DFT results

Formula, Symmetry, Case, Method, Remark, Result
Nb3WC4, Fmm2, -, BEEF-vdW, doubtful: it includes the strain energy of another functional's geometry, formation energy per atom -0.17 eV/atom
BaAgAuS2, C2/m, "substitutional Cu on the Au site (CuAu), 1 in 6", DFT (r2SCAN), -, ΔE_sub -0.13 eV
CoPt3Ni2Al6, C2/m, "substitutional Ga on the Al site (GaAl) (next to 2 Co, 2 Ni and 4 Pt), 1 in 12", PBEsol+DMFT, not the ground state, maximum long-time d-shell magnetic moment in the paramagnetic phase 0.702 Bohr magnetons; highest instantaneous on-site magnetic moment of the d electrons 1.459 Bohr magnetons
Zr2Co2Sn, Cmmm, "(110)-oriented surface, 14.9 Å film", DFT (LDA), -, D(E) averaged from about 0.2 eV below to about 0.2 eV above E_F 0.956 states/eV per atom
Pb3TiSn2O9, P3m1, "substitutional Bi on the Pb site (BiPb) (site 3 of 3), 1 in 6", PET-OMat-S (machine-learned potential), -, ΔE_sub 0.80 eV
Ba2Sr8Mg, C2/m, "(100)-oriented surface, 8.3 Å film", DFT-PBEsol, -, E_surf 0.41 J/m^2
Mg2IrZn2, C2/c, "(001)-oriented surface, 13.2 Å film", DFT-PBEsol, -, E_surf 1.28 J/m^2
Sc3CAs, Cmcm, "(100)-oriented surface, 3.5 Å film", vdW-DF2, -, vacuum work function 2.25 eV
Pt2Zn3Sn2, P6_3/mmc, "neutral antisite Pt on the Zn sublattice (PtZn) (9-fold site), 42-atom cell", WC, -, D(E) averaged from about 0.4 eV below to about 0.4 eV above E_F 0.283 states/eV per atom
ilmenite-type ZnSnO3, -, "(10-11)-oriented surface, 17.5 Å film", DFT (r2SCAN), -, E_surf 1.88 J/m^2
Cd4STe3, Pmn2_1, -, SOGGA, doubtful: it includes the strain energy of another functional's geometry, formation energy per atom -0.37 eV/atom
Fe2CoPt3Ni2, Pmmm, "substitutional Al on the Fe site (AlFe), 1 in 8", SOGGA, doubtful: it includes the strain energy of another functional's geometry, ΔE_sub -1.72 eV
Cu3Au-type MnNi3, -, "substitutional Fe on the Ni site (FeNi), 1 in 24", hybrid DFT (HSE06), -, D(E) averaged from about 0.4 eV below to about 0.4 eV above E_F 0.309 states/eV per atom; electron spin polarization in an energy window around E_F -34.08 %; net spin magnetic moment per cell 50.01 Bohr magnetons; highest spin magnetic moment among all atomic sites 3.956 Bohr magnetons
PtSSe, C2/m, -, HSE06+D3, -, a-axis lattice constant 21.74 Å; b 3.620 Å; lattice parameter c 6.264 Å; mass density 8.598 g/cm^3; mean nearest-neighbour distance 2.409 Å; angle β between the conventional lattice vectors a and c 106.3 degrees
HgGaSbTe, R3m, "(11-20) surface, 11.1 Å film", DFT (LDA), -, ionization potential 4.98 eV
Sc2Br2Cl, C2/m, "neutral vacant Br site (VBr) (3-fold site), 30-atom cell", r2SCAN+D3(BJ), -, average outward relaxation of the first-neighbor shell around the defect -0.005 Å; maximum host-atom displacement 0.083 Å